We ran PBE0-D3(BJ)//ωB97X-D3(BJ) on the gas-phase dissociative electron attachment e⁻ + Si(NMe2)3(NEtMe) → Si(NMe2)2(NEtMe) + NMe2⁻ (remark: not checked against measurements) and found that its thermodynamic threshold energy at 0 K is 3.61 eV.